Calculated properties

Within DFT (r2SCAN), In4PAsSb2 (space group #38) (P = 1 GPa) is found to have an average volume per atom of 30 Å^3/atom.